Computed values

When adsorbed [Rh(acac)(CO)2] on the (111) surface of rhodium (acac: acetylacetonate) is calculated with detailed balance with unit sticking on optB88-vdW//rev-vdW-DF2 (remark: the same calculation in rev-vdW-DF2 missed its lab check on binding energies), the log10 of the desorption rate constant in s⁻¹ (200 °C) is -15.3, the log10 of the desorption rate constant in s⁻¹ (300 °C) is -9.3 and the log10 of the desorption rate constant in s⁻¹ (400 °C) is -5.0.
We ran detailed balance with unit sticking on r²SCAN+rVV10//rev-vdW-DF2 on CH3CHO(ads) on CoSi2(111) with Si termination (remark: the same calculation in rev-vdW-DF2 missed its lab check on binding energies) and found that its log10 of the desorption rate constant in s⁻¹ (200 °C) is 5.2, its log10 of the desorption rate constant in s⁻¹ (300 °C) is 7.4 and its log10 of the desorption rate constant in s⁻¹ (400 °C) is 9.0.
We ran detailed balance with unit sticking on r²SCAN+rVV10//rev-vdW-DF2 on cyclic CH2CH2CH2CH2CH2CH2 adsorbed on the Ru(10-11) surface (remark: the same calculation in rev-vdW-DF2 missed its lab check on binding energies) and found that its log10 of the desorption rate constant in s⁻¹ (200 °C) is 5.9, its log10 of the desorption rate constant in s⁻¹ (300 °C) is 7.5 and its log10 of the desorption rate constant in s⁻¹ (400 °C) is 8.6.
We ran detailed balance with unit sticking on r²SCAN+rVV10//rev-vdW-DF2 on HBr adsorbed on the Si-terminated C54 TiSi2(111) surface (remark: the same calculation in rev-vdW-DF2 missed its lab check on binding energies) and found that its log10 of the desorption rate constant in s⁻¹ (200 °C) is 11.9, its log10 of the desorption rate constant in s⁻¹ (300 °C) is 12.3 and its log10 of the desorption rate constant in s⁻¹ (400 °C) is 12.5.
We ran detailed balance with unit sticking on r²SCAN+rVV10//rev-vdW-DF2 on Al(CH3)2Cl adsorbed on Mo(111) (remark: the same calculation in rev-vdW-DF2 missed its lab check on binding energies) and found that its log10 of the desorption rate constant in s⁻¹ (200 °C) is -21.2, its log10 of the desorption rate constant in s⁻¹ (300 °C) is -14.3 and its log10 of the desorption rate constant in s⁻¹ (400 °C) is -9.4.
When PH3/IrAl(110) with mixed Al/Ir termination is calculated with detailed balance with unit sticking on RPBE//rev-vdW-DF2 (remark: the same calculation in rev-vdW-DF2 missed its lab check on binding energies), the log10 of the desorption rate constant in s⁻¹ (200 °C) is 3.1, the log10 of the desorption rate constant in s⁻¹ (300 °C) is 5.2 and the log10 of the desorption rate constant in s⁻¹ (400 °C) is 6.7.
We ran detailed balance with unit sticking on rev-vdW-DF2 on C2H2 adsorbed on Ir(211) (remark: this method missed its lab check on binding energies) and found that its log10 of the desorption rate constant in s⁻¹ (200 °C) is -18.4, its log10 of the desorption rate constant in s⁻¹ (300 °C) is -12.2 and its log10 of the desorption rate constant in s⁻¹ (400 °C) is -7.8.
We ran detailed balance with unit sticking on r²SCAN+rVV10//rev-vdW-DF2 on cyclo[CH2CH2CH2CH2CHCH] adsorbed on Al-terminated γ-TiAl(110) (remark: the same calculation in rev-vdW-DF2 missed its lab check on binding energies; the slab's lower magnetic state isn't used) and found that its log10 of the desorption rate constant in s⁻¹ (200 °C) is 10.2, its log10 of the desorption rate constant in s⁻¹ (300 °C) is 11.2 and its log10 of the desorption rate constant in s⁻¹ (400 °C) is 11.8.
We ran detailed balance with unit sticking on optB88-vdW//rev-vdW-DF2 on adsorbed SiBr3Cl on silicon-terminated MoSi2(10-11) (hexagonal polymorph) (remark: the same calculation in rev-vdW-DF2 missed its lab check on binding energies) and found that its log10 of the desorption rate constant in s⁻¹ (200 °C) is 10.7, its log10 of the desorption rate constant in s⁻¹ (300 °C) is 11.7 and its log10 of the desorption rate constant in s⁻¹ (400 °C) is 12.4.
We ran detailed balance with unit sticking on r²SCAN+rVV10//rev-vdW-DF2 on NiCp(NO) adsorbed on Ni-terminated δ-Ni2Si(100) (axes b < a < c) (remark: the same calculation in rev-vdW-DF2 missed its lab check on binding energies) and found that its log10 of the desorption rate constant in s⁻¹ (200 °C) is -16.9, its log10 of the desorption rate constant in s⁻¹ (300 °C) is -10.9 and its log10 of the desorption rate constant in s⁻¹ (400 °C) is -6.7.
When Si2H6 adsorbed on Si-terminated TiSi(210) (axes b < c < a) is calculated with detailed balance with unit sticking on rev-vdW-DF2 (remark: this method missed its lab check on binding energies; an adsorbate has partly split), the log10 of the desorption rate constant in s⁻¹ (200 °C) is -2.1, the log10 of the desorption rate constant in s⁻¹ (300 °C) is 1.4 and the log10 of the desorption rate constant in s⁻¹ (400 °C) is 3.8.